## acetylacetone (enol) adsorbed on a free monolayer of WSe2, coverage 0.66 × 10¹⁴ cm⁻², molecular state
r2SCAN+rVV10 results
minimum nonbonded H(ads)···Se(surf) distance: 2.98 Å